At the evGW0@r²SCAN level, CsRbLi₂Te₂ in P4mm shows a calculated band gap of 3.88 eV.
According to HSE06, NaLuRuH₆ in F-43m has a calculated band gap of 4.05 eV.
According to HSE06, La₃O₄I in P4/mmm has a calculated band gap of 4.04 eV.
At the HSE06 level, AlRh in I41/amd shows a calculated band gap of 0.00 eV.
At the DSH level, Mg₂Cd₃S₄Se in R3m (+1.5% biaxial strain parallel to (10-10)) shows a calculated band gap of 2.58 eV.
According to PBEsol, Zn3In2O6 in R3m has a calculated band gap of 0.58 eV. Measurements on Zn3In2O6 (lamellar, wurtzite-type ZnO slabs interspersed with InO3 lamella, R-3m) find a band gap of 2.6 eV.
According to PBEsol, ordered Na₀.₇₅Li₀.₂₅Br in Pm-3m has a calculated band gap of 4.19 eV.
According to r²SCAN+D3(BJ), Hf₃SSe₄Te in P3m1 (uniaxial [11-20] strain of +1%) has a calculated band gap of 0.00 eV.
At the PBEsol level, NaAgHgGeSSe₃ in P1 (+2% biaxial strain parallel to (010)) shows a calculated band gap of 0.22 eV.
At the HISS level, TiNb₂ in Cmcm shows a calculated band gap of 0.00 eV.
At the BLYP+U level, Na₂V₂Br₅Cl in Amm2 (remark: not the ground state) shows a calculated band gap of 2.18 eV.
According to r²SCAN, cubic barium difluoride in Fm-3m (relaxed from the fluorite structure) has a calculated band gap of 7.41 eV. In experiments on it, the band gap is 10.5 eV.